First-principles data

trigonal BaCu2GeS4 (10-14) surface (space group P3121, #152); RPBE (remark: relaxed again to a volume 8% larger than its try's); ΔE_H (RPBE) -0.84 eV
hexagonal YHf3N4 (space group P63/mmc, #194); RPBE; ΔE_H (RPBE) -1.09 eV
tetragonal Li3Ba2MgSb4 (112) surface (space group P-4m2, #115); RPBE; ΔE_H (RPBE) -0.081 eV; energy of adsorption of CO (GGA-RPBE) -0.30 eV; E_ads(H) − E_ads(CO) (RPBE) 0.22 eV
tetragonal CaMg8Ni4 (100) surface (space group I4/mmm, #139), slab: large; RPBE; ΔE_H (RPBE) -0.60 eV; energy of adsorption of CO (GGA-RPBE) -1.618 eV; E_ads(H) − E_ads(CO) (RPBE) 1.02 eV